At the rev-vdW-DF2 level, the reaction Ni(tmeda)Cl2* + Al* → Ni(tmeda)Cl* + AlCl* on Al/Ni-terminated NiAl(110) (tmeda: tetramethylethylenediamine) shows a breaking Ni-Cl bond distance at the TS of 2.33 Å, a forming Cl-Al bond distance at the TS of 2.71 Å, a ν‡ (magnitude of the imaginary frequency, fixed slab) of 78 cm-1, a net Bader charge of the adsorbate at the transition state of 0.19 e and a ΔZPE‡ (forward) of -0.01 eV.